Simulation summary

Task: estimate the r2SCAN result for ordered Mg<sub>1.5</sub>Cd<sub>0.5</sub>Hf<sub>2</sub>Pt<sub>3</sub> (Pm, #6).
Answer: mass per unit volume 13.14 g/cm3, avg. NN distance r<sub>NN</sub> 2.716 Å, unit-cell parameter a 7.799 Å, lattice constant b 4.531 Å, unit cell dimension c 7.864 Å and conventional unit cell angle β 109.7 deg

Task: estimate the LDA result for Ir<sub>4</sub>Sb<sub>3</sub>AsTe<sub>4</sub> (P1, #1) (remark: doubtful: it includes the strain energy of another functional's geometry).
Answer: mixing enthalpy with respect to Pca21 IrAsTe and Pca21 IrSbTe 17.35 meV per atom

Task: estimate the PBEsol result for TaV<sub>3</sub>Mn<sub>4</sub>Co<sub>8</sub> (Pm-3m, #221).
Answer: density of states N(E) averaged over approximately E<sub>F</sub> ± 0.4 eV 0.863 states/eV per atom, electron spin polarization in an energy window around E<sub>F</sub> 25.96 %, maximum spin magnetic moment on a single atom 3.046 μ_B and mixing enthalpy with respect to Fm-3m TaMnCo<sub>2</sub> and Fm-3m VMnCo<sub>2</sub> 5.175 meV per atom

Task: estimate the r2SCAN result for neutral Al on the Pt site (Al<sub>Pt</sub>) in RuCo<sub>2</sub>PtAl<sub>4</sub> (R-3m, #166) (32 atoms/cell).
Answer: density of states N(E) averaged over approximately E<sub>F</sub> ± 0.4 eV 0.375 states/eV per atom

Q: What does PBEsol give for the (1 1 0) facet of Mg<sub>2</sub>Zr<sub>2</sub>Ti (I4/mmm, #139) (8.5 Å slab)?
A: The computed energy band gap is 0.00 eV.

Q: What does r2SCAN+D3(BJ) give for a neutral Pd-on-Sn antisite (8-fold site) in BaPdSn3 (I4mm) (25-atom cell)?
A: The density of states N(E) averaged over approximately E<sub>F</sub> ± 0.4 eV is 0.389 states/eV per atom.

Q: What does PBEsol give for ScGe (P2<sub>1</sub>/m, #11)?
A: The V/N is 18.6 A^3/atom.

Q: What does r2SCAN+rVV10 give for Ni at the Rh position (Ni<sub>Rh</sub>) in Ca<sub>2</sub>Rh<sub>3</sub>P (R-3m, #166) (on 1 of 12 sublattice sites)?
A: The ΔE<sub>sub</sub> is 0.58 eV.

Q: What does HSE06 give for a neutral Sc vacancy (V<sub>Sc</sub>) in Sc<sub>2</sub>HfB<sub>6</sub> (P6/mmm, #191) (27 atoms/cell)?
A: The density of states N(E) averaged over approximately E<sub>F</sub> ± 0.4 eV is 0.177 states/eV per atom.

Task: estimate the PBEsol result for neutral Y on the La site (Y<sub>La</sub>) (site 5 of 5) in La<sub>12</sub>Y<sub>3</sub>Sc (P4/mmm, #123) (32 atoms/cell).
Answer: density of states N(E) averaged over approximately E<sub>F</sub> ± 0.4 eV 1.470 states/eV per atom

Q: What does HISS give for CaPd4P2 (P42/mnm) (remark: doubtful: it relaxed to a cell whose proportions differ from the given one's by over 8%)?
A: The density of states N(E) averaged over approximately E<sub>F</sub> ± 0.4 eV is 0.337 states/eV per atom.

Task: estimate the r2SCAN result for Ge at the Si position (Ge<sub>Si</sub>) (next to 1 Mo, 5 Si and 4 W) in ordered W<sub>0.75</sub>Mo<sub>0.25</sub>Si<sub>2</sub> (Cmmm, #65) (6.25% Ge substitution).
Answer: density of states N(E) averaged over approximately E<sub>F</sub> ± 0.4 eV 0.108 states/eV per atom